{"compound": "non-crystalline InGaZnO4", "system": "In atom (bonded to 4 O and 1 H; to 6 O without the defect; 2.01 Å from the defect) at an O vacancy holding two H (charge 0; as two H on metals; the missing O was bonded to 3 In and 1 Zn; nearest metals Zn at 1.9 Å, In at 2.2 Å, In at 2.2 Å, In at 2.3 Å and Zn at 3.0 Å)", "method": "LAK on r2SCAN geometries", "remark": "such values missed their lab check, which had only other elements; a learned potential made the glass", "C_Q(¹¹⁵In) [MHz]": 238}